DFT results

H-covered Si(001)-2×1, strained by +1.5% in its plane, reaction H* + H* → H2(g) (recombinative desorption) with one atom from each of two neighbouring top atoms that aren't dimerised (SiH-H and SiH-H), 2.44 nm² cell | HSE06-D3(BJ)//r2SCAN+rVV10 (remark: not checked against measurements) | reaction energy (to the separated products): 0.25 eV | reaction energy (to the adsorbed products, before desorption): 0.22 eV | desorption energy of the gaseous product: 0.03 eV
InGaZnO4 with an amorphous structure, O atom (bonded to 1 In and 2 Ga; 3.00 Å from the defect) at an O vacancy holding one H (charge +1; as H on metal; the missing O was bonded to 2 In and 1 Ga; nearest metals Ga at 1.9 Å, In at 2.1 Å, In at 2.7 Å, In at 3.5 Å and In at 3.6 Å) | LAK on r2SCAN geometries (remark: such values missed their lab check; a learned potential made the glass) | quadrupole coupling C_Q of ¹⁷O: 4.29 MHz